PET-MAD-S 1.6 (machine-learned potential) gives rhombohedral barium hexafluoroplumbate(IV) (#148) a K$_0$ of 42 GPa.

PBEsol predicts that cubic yttrium titanium fluoride (YTiF$_6$) (#225) has a K$_0$ of 90 GPa.